Simulation summary

When Br3 K2 Na1 in No. 139 is calculated with PET-MAD-S 1.6 (machine-learned potential), the shear modulus (Hill average) is 9.97 GPa, the Young's modulus (Hill average) is 24.96 GPa, the elastic constant C11 is 29.29 GPa, the elastic constant C12 is 15.32 GPa, the elastic constant C13 is 5.21 GPa and the elastic constant C33 is 41.21 GPa.